| Formula | Space group | Functional | r2SCAN band gap without spin-orbit coupling [eV] |
|---|---|---|---|
| C18H28N4O2S2Si | P-1 | r²SCAN | 3.13 |
| C10H18BrNO4S | P21 | r²SCAN | 3.72 |